Simulation summary

1. tetragonal Li3UO4 (space group I4/mmm): TASK magnetization M 0.12 Bohr magnetons per atom
2. tetragonal CoPtSi4 (space group P4/mmm), at 9 GPa: PBEsol density of states N(E) averaged over approximately E_F ± 0.2 eV 0.203 states/eV per atom, isotropically averaged Drude plasma energy 5.160 eV, ab-plane unscreened plasma frequency 5.352 eV, intraband plasma energy for polarisation parallel to the c axis 4.754 eV, ρ × λ (directional average) 15.87 10⁻¹⁶ Ω m², ρ_0λ within the basal plane 15.30 10⁻¹⁶ Ω m²